DFT results

When FeMnY2O6 (space group P21/c) is calculated with r2SCAN+U, the energy gain of the lowest magnetic state found (collinear or noncollinear) over the trial's own order is 0.0 meV per magnetic atom, the noncollinear stabilization energy with the crystal structure held fixed is 0.0 meV per magnetic atom, the energy gain of noncollinear order over the lowest collinear state is 0.0 meV per magnetic atom, the stabilisation energy of non-coplanar magnetic order with respect to the lowest-energy planar or collinear order is 0.0 meV per magnetic atom, the ΔE = E(FM) − E(lowest order, noncollinear included) is 80 meV per magnetic atom and the μ₀M (noncollinearity allowed) is 0.00 T.